Calculated properties

1. single Mg adatom at a square-microfacet (A-type) step on the Pd(111) surface: DFT-PBEsol distance to the nearest Pd atom (at the step's foot) 2.59 Å, Bader charge (at the step's foot) 1.41 e, magnitude of its Hirshfeld spin moment (at the step's foot) 0.00 μB